HSE06 hybrid DFT predicts that substitutional zinc (Zn_Si) near the interface in an amorphous SiO₂-on-InGaZnO₄ stack, both layers amorphous (at a depth of 1.0 Å in amorphous SiO₂ from interface 1, 4-fold coordinated by O) (remark: one site in one model; one charge is only metastable; includes a wider rearrangement of the stack; involves a charge at which the stack's own anions bond to each other; not converged with the cell's size; this method missed its lab check) has a transition level above valence band of amorphous InGaZnO4 (+1/0) of 2.99 eV, a transition level below conduction band of amorphous InGaZnO4 (+1/0) of -0.36 eV, a transition level above valence band of amorphous SiO2 (+1/0) of 3.43 eV and a transition level below conduction band of amorphous SiO2 (+1/0) of 4.04 eV.
TASK gives substitutional nitrogen (N_O) near the interface in an amorphous Al₂O₃-on-InGaZnO₄ stack, both layers amorphous (within non-crystalline InGaZnO₄, 2.5 Å from interface no. 1) (remark: one site in one model; a metastable level in HSE06; the glass itself may hold the carrier; includes a wider rearrangement of the stack; its depth differs with its charge; the same calculation in HSE06 missed its lab check) a transition level above valence band of amorphous InGaZnO4 (+4/+3) of 1.95 eV.